Calculated properties

substitutional Hf at a site 3.0 Å below the Mo(100) surface / BEEF-vdW on rescaled rev-vdW-DF2 geometries (remark: the same calculation in rev-vdW-DF2 missed its lab check on pure metals) / substitutional energy of Hf at the Mo site (μ_Hf and μ_Mo from the pure solids) -0.47 eV / E_segr from a like site at 4.6 Å depth to this site (negative if exothermic) -0.41 eV
normal Zn-O bond close to the amorphous Al2O3/ZnO(11-20) interface, 0.1 Å into the ZnO from interface 1, total charge 0, reaction: Zn-O + H2 → Zn-H + H-O / HISS (remark: one path at one site in one model; not checked against measurements) / ETS relative to neutral site + H2(g) 2.54 eV / ΔEFS vs. neutral site + H2(g) 2.15 eV
amorphous In-Ga oxide (In:Ga = 1:5), O atom (bonded to 3 Ga; to 1 In and 2 Ga without the defect; 3.83 Å from the defect) at an O vacancy holding one H (charge -1; as H on metal; the missing O was bonded to 1 In and 2 Ga; nearest metals In at 1.8 Å, Ga at 2.0 Å, Ga at 2.2 Å, Ga at 3.3 Å and Ga at 3.5 Å) / r²SCAN (remark: not checked against measurements; a learned potential made the glass; metals trap two of the electrons, and in HSE06 such forms are almost never as stable as charge +1; without the cell's charged background, about 0.2 eV higher per unit of positive charge; with the core hole its sign may differ) / ΔEB(O 1s, initial state) with respect to the pristine-film O average -0.13 eV / initial-state oxygen 1s core-electron binding energy minus that of the same atom without the defect -0.01 eV
wurtzite GaN [P63mc], Pt on Ga's site, charge +2, spin 1/2, about Cs symmetry / DD-PBE0 on HSE06 geometries / total gallium spin population 0.04 electrons / total nitrogen spin population 0.56 electrons / total platinum spin population 0.40 electrons
non-crystalline In-Zn oxide of metal composition In:Zn = 1:5, Zn atom (with a share of the trapped electrons; neighbours O at 1.97, 1.98 and 2.09 Å; nearest metal Zn at 2.59 Å; 1.48 Å from the defect) at an O vacancy with one H 2.3 Å away (charge -1; as H on metal; the missing O was bonded to 1 In and 4 Zn; the metals nearest to the vacant site are Zn at 1.5 Å, Zn at 1.7 Å, Zn at 2.0 Å, Zn at 2.4 Å and In at 2.4 Å) / HSE06 ΔSCF on r2SCAN geometries (remark: not checked against measurements; a learned potential made the glass; it may ionize in a larger cell; metals trap two of the electrons, and in HSE06 such forms are almost never as stable as charge +1; without the cell's charged background, about 0.2 eV higher per unit of positive charge) / Zn 2p XPS binding energy shift vs. the mean over Zn atoms in the defect-free film 0.21 eV
third transition state in the aqueous oxidation of the Ge-Si bond of Ge(OH)3-SiH3 (a cluster model of SiGe) by H2O2 with F⁻, 3 further explicit waters, etchant at 1 mol/L, its parts already together, multistep oxidation; at this point: Si-O forms and H transfer / ωB97M-V/SMD//B3LYP-D4 / partial charge on the central Ge from IAO population analysis 0.82 e / IAO charge on the leaving Si 1.06 e
monoclinic ZrO2, O vacancy neighboring a substitutional Sr impurity at the Zr site, charge +1, spin 1/2, on the O site with 3 Zr at a mean 2.09 Å, about C1 symmetry, nucleus: Zr with 7 O at 2.03 to 2.26 Å, 2.17 Å from the atom with the most spin / PBEsol on HSE06 geometries (remark: this charge is never the stable one; the isotropic part lacks core polarization) / ⁹¹Zr anisotropic hyperfine coupling constant b (A∥ = a + 2b) -2.76 MHz
gas-phase reaction GaCl3(py) → GaCl3 + pyridine, py: pyridine / a collision-limit estimate on r2SCAN-D4//PBE0-D3(BJ) (remark: not checked against measurements) / log10 k∞ (s⁻¹), upper bound, 200 °C 2.1
heavily O-doped Si3Ge (P-4m2) with 2.08% substitution on the Si sublattice (7.5×10²⁰ cm⁻³), ordered alloy host, neutral dopants in a periodic supercell, site with 2 Si and 2 Ge neighbors, lattice fixed at undoped r2SCAN values, C2v site, without spin-orbit coupling / HSE06 on r2SCAN geometries (remark: not checked against measurements) / calculated energy gap of the pure host crystal 0.907 eV / calculated gap between occupied and unoccupied bands of the doped supercell at the sampled k-points 0.541 eV
4H-SiC (P63mc) with O on 2.78% of the Si sites (1.3×10²¹ cm⁻³), periodic array of neutral dopants, site beside 4 C (hexagonal), at the undoped r2SCAN lattice, site symmetry m, no spin-orbit coupling / TASK on r2SCAN geometries (remark: not checked against measurements; another form is close in energy, and other methods may prefer it) / net magnetic moment per dopant 2 μ_B / spin magnetic moment at the O site 0.15 μ_B / contribution of O's neighbours to the magnetic moment 0.86 μ_B
CdTe (F-43m) with Al on 1.56% of the Cd sites (2.3×10²⁰ cm⁻³), periodic array of neutral dopants, at the undoped r2SCAN+rVV10 lattice, no spin-orbit coupling / LAK on r2SCAN geometries (remark: not checked against measurements) / Fermi level position with respect to the conduction band edge (EF − Ec) 0.733 eV
clean AlN(10-10) surface, N atom (bonded to 2 C and Hf, and to Al of the surface; one of 2 alike) of adsorbed HfCp(NMe2)3 (with a ligand detached from its metal), surface concentration Γ = 0.59 nm⁻² / PBEsol ΔSCF on r2SCAN+rVV10 geometries (remark: its lab check passed, but had no case like this; partly dissociated, with a bond stretched by over 18%; at best metastable, as a reacted form is lower) / N 1s chemical shift referenced to the substrate's own N 1s line 2.54 eV
underdense amorphous InGaZnO4 of density 5.24 g/cm³, O atom (bonded to 1 In, 1 Ga and 1 Zn; to 1 In, 1 Ga and 2 Zn without the defect; 3.37 Å from the defect) at interstitial H (charge -1; as a hydroxyl; nearest metals Zn at 2.5 Å, Zn at 2.6 Å, In at 2.8 Å, Ga at 2.9 Å and Zn at 3.1 Å) / LAK on r2SCAN geometries (remark: such values missed their lab check; a learned potential made the glass; the structure isn't a minimum in HSE06; metals trap two of the electrons, and in HSE06 such forms are almost never as stable as charge +1) / ¹⁷O quadrupolar coupling constant C_Q 4.04 MHz
Hf(NEtMe)4 adsorbed on fluorinated rutile SnO2(110), with 4.7 terminal F and 4.7 bridging F per nm², undissociated, 0.58 molecules/nm² / r2SCAN+rVV10 (remark: a lower structure may have been missed; at best metastable, as a reacted form is lower in r2SCAN+rVV10) / total Bader charge summed over the adsorbate atoms, net of nuclear charge 1.79 e / change in vacuum level on adsorption -3.67 eV / adsorbate magnetic moment, Hirshfeld spin analysis, magnitude 1.90 μ_B
initially bare TiN(100), then modified (N replaced by O: 5.6 per nm²), recoil ejection of TiO2 from the surface, kick along the outward normal to the group TiO2 as a whole with ligands that it shared with its neighbours, which has 3 Ti-N and 8 O-Ti bonds to the surface and whose Ti lies 0.27 Å below the highest atom, 0.71 nm² cell at 0 K, one trajectory after a recoil of 17.42 eV / r2SCAN molecular dynamics / net rise of the TiO2 over the first 8.35 fs 0.530 Å / net rise of the TiO2 over the first 17.23 fs 1.06 Å / net rise of the TiO2 over the first 26.5 fs 1.55 Å / net rise of the TiO2 over the first 36.37 fs 2.01 Å / net rise of the TiO2 over the first 50.58 fs 2.56 Å / net rise of the TiO2 over the first 63.08 fs 3.00 Å
bimolecular gas-phase exchange RhCl(CO)2 + GeH4 → RhH(CO)2 + GeH3Cl / CCSD(T)//ωB97X-D3(BJ) (remark: not checked against measurements; its basis overbinds saddles with such heavy atoms, so the barrier is probably too low) / ΔHTS (298 K, singlet, step 2 of 2, vs. separated reactants) -31.1 kJ/mol
amorphous In-Zn oxide (In:Zn = 5:1), In atom (bonded to 5 O; to 6 O without the defect; 3.11 Å from the defect) at interstitial H (charge -1; as a hydroxyl; nearest metals Zn at 2.5 Å, In at 2.7 Å, In at 2.9 Å, In at 2.9 Å and In at 3.1 Å) / r²SCAN (remark: not checked against measurements; a learned potential made the glass; it may ionize in a larger cell; metals trap two of the electrons, and in HSE06 such forms are almost never as stable as charge +1; includes a lasting rearrangement of the glass; without the cell's charged background, about 0.2 eV higher per unit of positive charge; with the core hole its sign may differ) / ΔEB(In 1s, initial state) with respect to the pristine-film In average -0.11 eV / initial-state indium 1s core-electron binding energy minus that of the same atom without the defect 0.07 eV
interstitial H at the (100) twin boundary in monoclinic HfO2, charge +1, one solute atom per 1.10 nm² / r²SCAN (remark: not checked against measurements; no finite-size charge correction) / segregation energy for the energetically preferred site, interstitial solute in bulk HfO2 as reference (negative = stable segregation) -0.03 eV
aqueous conversion of [Ta(C6H12NO3)(OH)2] (distorted octahedral, singlet, ligand bound by 3 alcohol O and 1 amine N) to [Ta(C6H13NO3)(OH)3] (pentagonal bipyramidal, singlet, ligand bound by 2 alcohol O, 1 alcohol OH and 1 amine N, protonated at coordinated alcohol O), balanced by liquid water; ligand, in any protonation state: triethanolamine / ωB97M-V/SMD//B3LYP-D4 with no outer waters (remark: not checked against measurements) / standard-state Gibbs free energy change (25 °C) 25.8 kJ/mol
non-crystalline In–Ga–Zn oxide with [In]:[Ga]:[Zn] = 1:2:1, O atom (bonded to 1 Ga and 3 Zn at 1.90 to 2.06 Å), quenched sample no. 7, free of defects / LAK on r2SCAN geometries (remark: such values missed their lab check; a learned potential made the glass) / ¹⁷O quadrupolar coupling constant C_Q 2.11 MHz
breaking of the germanium-hydrogen bond in Ge(GeH3)(SiH3)2-H (a molecular model of SiGe) by the F⁻ ion in water, 3 more waters included explicitly, 1 mol dm⁻³ etchant, proceeds directly with no adduct / ωB97M-V/C-PCM//B3LYP-D4 (remark: this method missed its lab check; the change with temperature is unreliable; ωB97M-V's barriers for Ge and SiGe are far above those from measured etch rates) / log10 of the per-bond transition state theory rate in s⁻¹ at 80 °C in 1 M etchant -17.5
Pt(111) surface, no adsorbates or surface termination groups, reaction N2H4 → NH2* + NH2* (dissociative adsorption), surface supercell of 1.07 nm² / RPBE//r2SCAN+rVV10 (remark: r2SCAN+rVV10 missed its lab check on barriers; a structure isn't fully relaxed; its electronic state is in doubt) / transition-state energy relative to the adsorbed state 0.86 eV / transition state energy with respect to the isolated reactants 0.12 eV / activation energy for the back reaction 0.36 eV
adsorbate-free Ni (111) facet, surface Ni atom (bonded to 9 Ni, and to Mo of the adsorbate; 0.1 Å below the adsorbate-free surface's top heavy atom) beside reacted MoO2Cl2 (split into ClMoO2 (on Ni) and Cl (on Ni)), surface concentration Γ = 1.20 nm⁻² / PBEsol ΔSCF on r2SCAN+rVV10 geometries (remark: its lab check passed, but had no case like this; other products may be lower; about the mean of a spin-split line) / Ni 2p3/2 chemical shift referenced to the substrate's own Ni 2p3/2 line 0.58 eV
gas-phase protolysis MgCp2 + HCOOH → Mg(HCOO)Cp + CpH / r2SCAN-D4//ωB97X-D3(BJ) (remark: the same calculation in ωB97M-V missed its lab check on activation energies) / H(TS) − H(separated reactants) at 298 K on the singlet (S = 0) surface -41.2 kJ/mol